Calculations on an In atom (neighbours O at 2.01, 2.13, 2.25, 2.49 and 2.58 Å; nearest metal Ga at 3.13 Å; 2.06 Å from the defect) with the most spin in its sphere at an O vacancy (charge +1; the missing O was bonded to 3 In and 1 Zn; nearest metals In at 2.1 Å, In at 2.3 Å, In at 2.4 Å, Zn at 2.4 Å and Zn at 3.0 Å) in amorphous InGaZnO4 (a-InGaZnO4) with r2SCAN meta-GGA (remark: not checked against measurements; a learned potential made the glass; it may ionize in a larger cell; this method's Ga and In couplings were 30 to 70% too small in two measured radicals; the isotropic part lacks core polarization; this form is never the stable one in HSE06) yield a ¹¹⁵In isotropic hyperfine coupling constant of 3158 MHz, a principal ¹¹⁵In hyperfine coupling constant of least magnitude of 3100 MHz, a principal hyperfine parameter Aii of ¹¹⁵In (second largest in magnitude) of 3104 MHz and a principal ¹¹⁵In hyperfine coupling constant of greatest magnitude of 3269 MHz.